AsGaIn2P2 [Imm2] was studied in MACE-MPA-0 (machine-learned potential), where its volume equals 25.6 Å³/atom.